Simulation summary

## rutile TiO2 in P42/mnm, Pd on Ti's site, charge -2, spin 1, about D2h symmetry, nucleus: Ti with 6 O at 1.86 to 2.03 Å, 3.53 Å from the atom with the most spin, mean of 4 alike
r²SCAN on HSE06 geometries results
remark: not checked against measurements
⁴⁷Ti quadrupolar coupling constant: 16.9 MHz